First-principles data

MoSi2-type Au2Al, at 12 GPa / SevenNet-0 (machine-learned potential) / volume per atom 15.7 Å3/atom
ordered Sn0.5Ge0.5Se0.5Te0.5 (R3m) / MACE-MPA-0 (machine-learned potential) / volume per atom 28.6 Å3/atom